Calculated properties

At the HSE06 hybrid DFT level, orthorhombic AgCrHfS4 (space group Imma) shows a calculated Eg of 1.63 eV.